Computed values

formula; symmetry; case; theory; remark; result
ZrO2:Eu (Pca2₁, 12.5% cation-site substitution, 3.12% of O sites vacant for charge balance); -; unstressed, disorder represented by a single Zr28Eu4O62 quasirandom cell; r²SCAN+rVV10; a more distorted form of the stress-free polar phase is lower; "one third of the trace of the static dielectric tensor at fixed strain 27.2; long-axis (a) static dielectric constant, strain-clamped 20.9; clamped static relative permittivity along b 26.5; low-frequency dielectric constant along [001], the polar axis, at constant strain 34.1"
alpha-quartz SiO2; P3_221; K–Hf complex (K_i–Hf_Si), lowest formation energy configuration for each q; r2SCAN meta-GGA; "depends on the cell's size; not checked against measurements"; "relaxation volume in charge state +1 with the Fermi level at the valence band maximum 51.0 Å^3; Ω_rel for q = +1 with EF at the conduction-band minimum 65.9 Å^3; strain derivative of the defect formation energy, dE_f/dε, for biaxial tension in the (001) plane, q = +1, EF at the VBM -234 meV/%; minimum ∂E_form/∂ε over orientations, uniaxial tension along [100] with lateral relaxation, charge state +1, Fermi level at Ev -149 meV/%; max. dE_f/dε over orientations (uniaxial stress ∥ [100], tensile ε > 0, q = +1, EF = E_VBM) -16 meV/%"